Computed values

Crystal, Symmetry, Case, Functional, Remark, Transition level above valence band (0/-1) [eV], Transition level below conduction band (0/-1) [eV]
BiMgVO5, "P2_1/c, no. 14", vanadium-site Si, HSE06, further charges may be stable, 0.69, 3.71